Calculated properties

1. BaCa3Pd, (10-10) slab, thickness t ≈ 14 Å (ordered-cell indices), La substitution at the outermost Ba sites: HISS density of states within about 0.2 eV of the Fermi energy 0.890 states/eV per atom
2. Rh7Pt (space group Fm-3m), palladium substitutional on platinum (Pd_Pt), 1 out of 4: HSE density of states within about 0.4 eV of the Fermi energy 0.936 states/eV per atom
3. La3CoGa3Ge2 (space group P31m): PBEsol+DMFT largest paramagnetic-state d-shell local moment at long times 0.304 μB, highest instantaneous on-site magnetic moment of the d electrons 1.486 μB
4. (110)-oriented Ca2MgPAs surface (space group Cmc21), t_film = 12.2 Å: GGA-PBEsol E_vac − E_VBM 3.2 eV
5. (100)-oriented BaPdP surface (space group I41md), t_film = 6.6 Å: r²SCAN surface energy σ 0.9 J m-2
6. (11-20)-oriented Au2AgZn surface (space group R-3m), t_film = 8.6 Å: vdW-DF3-opt2 workfunction 4.7 eV
7. Hf5Zn2Ga (space group I4/mmm): DFT-LDA theoretical electronic band gap 0.0 eV
8. Cu2ZnSnS4 (space group I-42m), W substituting for Sn, 1 in 5: evGW0@r²SCAN (remark: doubtful) theoretical maximum gap around the Fermi energy 0.342 eV, theoretical electronic gap between occupied and empty levels 0.342 eV
9. RbLi2AsCl6 (space group R-3): HSE hole eff. mass (directional harmonic avg.) 4.406 m0
10. (11-20)-oriented Ta2MoCrN4 surface (space group P-6m2), t_film = 7.1 Å: r²SCAN+rVV10 density of states within about 0.2 eV of the Fermi energy 0.592 states/eV per atom
11. Ir3Ni (space group P4/mmm): GGA-PBEsol heat of formation 0.0 eV per atom
12. (100)-oriented SrMgSi surface (space group Pnma), t_film = 7.7 Å: HSE E_vac − E_VBM 3.6 eV